Formula, System, Functional, Remark, "O 1s binding energy shift in the initial-state approximation, relative to the O mean in the pristine film [eV]", Initial-state chemical shift of the O 1s XPS binding energy from the same atom's defect-free value [eV]
InGaZnO₄ in the amorphous phase, "O atom (bonded to 2 In, 1 Ga and 1 Zn; 2.90 Å from the defect) at an O vacancy holding two H (charge 0; as two H on metals; the missing O was bonded to 2 In and 1 Ga; nearest metals In at 2.0 Å, Ga at 2.0 Å, In at 2.9 Å, Ga at 3.6 Å and Ga at 3.9 Å)", DFT (r2SCAN), not checked against measurements; a learned potential made the glass; includes a lasting rearrangement of the glass; with the core hole its sign may differ, 0.28, -0.10